Calculated properties

GGA-PBEsol predicts that CsK2 (P63/mmc) (r2SCAN structure) has a product ρλ of resistivity and mean free path (constant mean free path, along a) of 39.4 ×10⁻¹⁶ Ω m², a product ρλ of resistivity and mean free path (constant mean free path, along c) of 34.4 ×10⁻¹⁶ Ω m² and a product ρλ of resistivity and mean free path (constant mean free path, from the conductivity's mean over directions) of 37.6 ×10⁻¹⁶ Ω m².
r²SCAN gives an O atom (bonded to 3 Ga; to 2 Ga without the defect; 2.74 Å from the defect) at an O vacancy holding one H (charge -1; as H on metal; the missing O was bonded to 1 In and 2 Ga; nearest metals Ga at 1.7 Å, Ga at 1.8 Å, In at 2.5 Å, Ga at 3.4 Å and Zn at 3.4 Å) in non-crystalline InGaZnO4 formed by cooling at 270 kelvin per picosecond (remark: not checked against measurements; a learned potential made the glass; metals trap two of the electrons, and in HSE06 such forms are almost never as stable as charge +1; includes a lasting rearrangement of the glass; without the cell's charged background, about 0.2 eV higher per unit of positive charge; with the core hole its sign may differ) an initial-state O 1s binding-energy shift (relative to its element's mean in the defect-free film) of 0.16 eV and an initial-state O 1s binding-energy shift (relative to the same atom without the defect) of 0.44 eV.